## cubic perovskite KMgF3
LDA results
bulk modulus K: 89 GPa
experimental value: bulk modulus 75.1 GPa (adiabatic)

## layered LiCoO2 in R-3m
PBEsol results
bulk modulus K: 161 GPa
experimental value: bulk modulus 149 GPa

## alpha-Zr
PBE results
bulk modulus K: 94 GPa
experimental value: bulk modulus 89.2 GPa

## Nb
PBEsol results
bulk modulus K: 184 GPa
experimental value: bulk modulus 170.2 GPa (bcc)